First-principles data

BaCaTi2O6 in Amm2 by r²SCAN => mean atomic volume 12.2 Å^3/atom
Pt5SbSc in P4/mmm by HSE06 => mean atomic volume 17.1 Å^3/atom
AlBa2Zn in Imm2, -1.5% equibiaxial strain in (100) by N12 => mean atomic volume 30.2 Å^3/atom
Cu4In4SSe7 in Imm2 by r²SCAN => mean atomic volume 24.1 Å^3/atom
CaGeH6 in R-3 by SevenNet-l3i5 (machine-learned potential) => mean atomic volume 11.2 Å^3/atom
Rh4CuAl5 in P4/mmm by PET-OMat-S (machine-learned potential) => mean atomic volume 13.5 Å^3/atom
Al3FeSc4 in P4/mmm by PBEsol => mean atomic volume 17.7 Å^3/atom
BiCaPSr2 in P4/mmm by TM => mean atomic volume 35.3 Å^3/atom